Simulation summary

compound	symmetry	case	method	calculated direct gap E_g,dir [eV]	expt.
t-hafnium oxide	-	(100) slab, film thickness 3.6 Å	HSE06@PBE	5.730	bulk HfO2 (phase not stated): smallest direct gap 5.9 eV
orthorhombic ScInN2	Pmmn	(010) slab, film thickness 4.6 Å	GGA-PBE	1.625	-
rhombohedral Bi2Te2Se	R-3m	-	r2SCAN+D3(BJ)	0.264	band gap 0.3 eV
rhombohedral SnGeSeTe	R3m	-	HSE03	0.252	-